First-principles data

[r2SCAN] Mn2FeCo in P4/nmm: formation energy from the elements = -0.12 eV per atom
[r²SCAN+rVV10] Al3Si4Sb3 in Pm, nonmagnetic calculation: mass density = 3.63 g/cm^3, cohesive energy (E_coh) = 3.97 eV per atom